First-principles data

Q: What does DFT (PBEsol) give for K3NaCu2As2 in Pm (remark: doubtful)?
A: The total (electronic + ionic) dielectric constant is 13.4.

Q: What does r2SCAN meta-GGA give for LaSe2 (lanthanum diselenide) in Immm, orthorhombic (+2.25% biaxial strain in the (010) plane)?
A: The total (electronic + ionic) dielectric constant is 16.8.

Task: estimate the DFT (PBEsol) result for SrCa2Se3 in P-3m1, trigonal.
Answer: total (electronic + ionic) dielectric constant 11.9

Q: What does DFT (PBEsol) give for LiHfPtTl in F-43m, cubic?
A: The total (electronic + ionic) dielectric constant is 25.6.

Q: What does DFT (PBEsol) give for Li2LaBiTe4 in P2/m, monoclinic?
A: The total (electronic + ionic) dielectric constant is 49.9.

Q: What does DFT (PBEsol) give for BeMg4Se3Te2 in Imm2, orthorhombic?
A: The total (electronic + ionic) dielectric constant is 8.4.

Task: estimate the DFT (PBEsol) result for Pb3O4 (red lead) in Pbam, orthorhombic (+3% uniaxial strain along [010]).
Answer: total (electronic + ionic) dielectric constant 28.4
Experimentally, unstrained Pb3O4 (P42/mbc) has a static permittivity of 17.8 (at 400 MHz).

Task: estimate the r²SCAN+D4 result for K3Ag3P2 in R-3m, rhombohedral.
Answer: total (electronic + ionic) dielectric constant 11.9

Q: What does r2SCAN meta-GGA give for GaScAl2N4 in Cm, monoclinic?
A: The total (electronic + ionic) dielectric constant is 32.2.

Task: estimate the DFT (PBEsol) result for Na4ZnP2 in R-3m, rhombohedral (remark: doubtful).
Answer: total (electronic + ionic) dielectric constant 9.5

Q: What does r2SCAN meta-GGA give for Zn3CdSSe2Te in P1, triclinic (+1.6% uniaxial strain along [001], other dimensions held)?
A: The total (electronic + ionic) dielectric constant is 10.2.

Q: What does DFT (PBEsol) give for TlPbTeBr in R3m, rhombohedral (remark: doubtful)?
A: The total (electronic + ionic) dielectric constant is 30.7.

Q: What does DFT (PBEsol) give for SrSnTe2 in R-3m, rhombohedral (remark: doubtful)?
A: The total (electronic + ionic) dielectric constant is 30.9.

Task: estimate the r2SCAN meta-GGA result for Cs2HfCl4Br2 in C2/m, monoclinic (+3% biaxial strain in the (100) plane, other dimensions held).
Answer: total (electronic + ionic) dielectric constant 7.9

Q: What does DFT (PBEsol) give for K4STe in R-3m?
A: The total (electronic + ionic) dielectric constant is 6.5.

Task: estimate the r2SCAN meta-GGA result for BaSnWO6 in P312, trigonal.
Answer: total (electronic + ionic) dielectric constant 15.4

Q: What does DFT (PBEsol) give for SnGeSiO6 in P312, trigonal (-3% biaxial strain in the (0001) plane)?
A: The total (electronic + ionic) dielectric constant is 11.7.

Q: What does DFT (PBEsol) give for Mg2Zn2S3Se in P3m1, trigonal (+2% uniaxial strain along [11-20], other dimensions held)?
A: The total (electronic + ionic) dielectric constant is 8.5.

Q: What does r²SCAN+D3(BJ) give for SrSb2Sc2O7 in R32, rhombohedral?
A: The total (electronic + ionic) dielectric constant is 9.0.

Task: estimate the r2SCAN meta-GGA result for K4SiGeP4 in I222, orthorhombic (-2% uniaxial strain along [001]).
Answer: total (electronic + ionic) dielectric constant 9.6

Q: What does r2SCAN meta-GGA give for RbAsS2 in Cc (-1% biaxial strain in the (010) plane)?
A: The total (electronic + ionic) dielectric constant is 7.0.

Q: What does DFT (PBEsol) give for rhombohedral potassium niobate in R3m, rhombohedral (+1% biaxial strain in the (0001) plane)?
A: The total (electronic + ionic) dielectric constant is 38.2.
Experimentally, unstrained KNbO3 (Amm2) has a static permittivity of 700 (293 K, approximate value).

Task: estimate the DFT (PBEsol) result for CdZn5S4Se2 in P3m1, trigonal (at 0.5 GPa).
Answer: total (electronic + ionic) dielectric constant 9.5

Task: estimate the DFT (PBEsol) result for Ag3AlGa2O6 in C2/m, monoclinic (remark: doubtful).
Answer: total (electronic + ionic) dielectric constant 11.2

Task: estimate the DFT (PBEsol) result for BaBO3 in P1, triclinic (at 1.5 GPa).
Answer: total (electronic + ionic) dielectric constant 8.5

Q: What does DFT (PBEsol) give for GaAl3PAs3 in Cm, monoclinic (-1.5% biaxial strain in the (010) plane)?
A: The total (electronic + ionic) dielectric constant is 11.9.

Q: What does r2SCAN meta-GGA give for Sr2Ca2AsS2Cl in Imm2, orthorhombic?
A: The total (electronic + ionic) dielectric constant is 12.9.

Task: estimate the DFT (PBEsol) result for Mg2CdZnSe3S in Cm.
Answer: total (electronic + ionic) dielectric constant 8.6

Q: What does DFT (PBEsol) give for CsMgSbCl6 in P312, trigonal?
A: The total (electronic + ionic) dielectric constant is 8.6.

Task: estimate the r2SCAN meta-GGA result for Cu2CdSiO4 in C2/m (on the lattice of Cu2ZnSiO4).
Answer: total (electronic + ionic) dielectric constant 9.6

Task: estimate the DFT (PBEsol) result for KRb3Pt2H4 in P-4m2 (-2.4% uniaxial strain along [100], other dimensions held).
Answer: total (electronic + ionic) dielectric constant 7.0

Task: estimate the DFT (PBEsol) result for BaCaS2O8 in R-3, rhombohedral.
Answer: total (electronic + ionic) dielectric constant 8.6